Compound, Symmetry, System, Theory, Remark, Result, experiment
MgCd2S3, "Imm2, #44", "(010) slab, 12.2 Å film", PBEsol, -, electron affinity (EA) 4.30 eV, -
Pb6SeS5, "C2/m, #12", -, PET-OMat-S (machine-learned potential), without LO-TO splitting, highest optical phonon frequency at Γ 212 cm^-1, -
AgIr, "P4/mmm, #123", -, PBEsol, -, "ρλ perpendicular to the c-axis 4.073 10⁻¹⁶ Ω m²; bulk resistivity × MFP, c direction 7.891 10⁻¹⁶ Ω m²", -
GeSi5N8, "Pm, #6", "neutral nitrogen-site vacancy (site 7 of 8), 28-atom cell", PBEsol, doubtful, total spin moment per cell 0.457 Bohr magnetons; highest spin magnetic moment among all atomic sites 0.073 Bohr magnetons, -
Sn3Ge2SiN8, C2/m, "neutral Si-on-Sn antisite (6-fold site), 28-atom cell, from the pure elements", PET-OMat-S (machine-learned potential), -, formation enthalpy -2.56 eV, -
Cs2CdSe2O6, "R-3m, #166", -, PBEsol, -, total (electronic + ionic) dielectric constant 8.5, -
Co3Ni5Ge5Si3, Pm, -, PBEsol, -, calculated E_gap 0.00 eV, -
α-divanadium pentoxide, "Pmmn, #59", "(010) slab, 5.8 Å film", LDA, doubtful: it includes the strain energy of another functional's geometry, surface energy σ 0.94 J/m2, -
BiSbSeTe2, R3m, "sheet, 3 layers", r2SCAN+D3(BJ), doubtful, ionisation energy 5.02 eV, -
Na2ZnSiO4, Pc, -, revPBE+D3, doubtful: it includes the strain energy of another functional's geometry, formation energy per atom -2.12 eV atom⁻¹, -
rock-salt lithium bromide, "Fm-3m, #225", "(001) slab, 16.2 Å film", PBEsol, -, calculated minimum direct band gap 4.941 eV, "bulk LiBr (rock salt, Fm-3m): band gap 7.6 eV (mostly low-temperature values)"
NbV, "Cmmm, #65", -, PBE, -, unit-cell parameter a 3.210 Å; unit-cell parameter b 4.642 Å; lattice constant c 4.265 Å; volumetric mass density 7.516 g/cc; mean nearest-neighbour distance 2.669 Å; separation of the closest pair of atoms 2.669 Å, -
HfTiZr2O8, "C222, #21", "neutral oxygen-site vacancy (next to 1 Hf, 1 Ti and 1 Zr), 36-atom cell, from the pure elements", SevenNet-l3i5 (machine-learned potential), -, formation enthalpy 5.56 eV, -
LiCl, P63mc, "(11-20) surface, 7.9 Å film", r2SCAN+D4, -, ionisation energy 7.96 eV, -
InGaSb2, "P3m1, #156", -, PBEsol, -, softest optical mode frequency at q = 0 (negative if unstable) 30.75 cm^-1, -
CuCrBr4, "P2/m, #10", "selenium-on-bromine substitution (next to 1 Cr and 2 Cu), 1 in 16", rVV10, -, unit-cell parameter a 5.999 Å; unit-cell parameter b 3.706 Å; lattice constant c 6.716 Å; average of the 3 shortest interatomic distances from the doping site 2.423 Å; ΔV_atom/V_atom 0.015 %, -
FeNiB2, "Pmn21, #31", "(010) slab, 10.2 Å film", PBE, doubtful: it includes the strain energy of another functional's geometry, surface energy σ 2.44 J/m2, -
TiIrSi2, Pmc21, "(010) surface, 4.7 Å film", r2SCAN+rVV10, -, density of electronic states g(E) within roughly 0.2 eV on either side of the Fermi level 0.626 states/eV per atom, -
Cd3Se2S, "Imm2, #44", "(100) slab, 8.6 Å film", r2SCAN, -, ionisation energy 6.11 eV, -
SrNi2Ge2, I4/mmm, "(100) surface, 8.3 Å film", vdW-DF-C09, -, calculated E_gap 0.00 eV, "bulk SrNi2Ge2 (ThCr2Si2 type, I4/mmm): band gap 0 eV (a metal, no gap)"
Ti2SiGe, "Pmmm, #47", "gallium-on-silicon substitution, 1 in 8", LDA, -, density of electronic states g(E) within roughly 0.4 eV on either side of the Fermi level 0.629 states/eV per atom, -
YTaW4, "F-43m, #216", "niobium-on-tantalum substitution, 1 in 4", revTPSS, -, density of electronic states g(E) within roughly 0.4 eV on either side of the Fermi level 0.474 states/eV per atom, -
fcc platinum, -, "(111) slab, 11.5 Å film", PBEsol, -, density of electronic states g(E) within roughly 0.2 eV on either side of the Fermi level 2.082 states/eV per atom, -
Nb4WCN4, "P3m1, #156", "fluorine-on-carbon substitution, 1 in 4", PET-MAD-S 1.6 (machine-learned potential), -, ΔE_sub -1.12 eV, -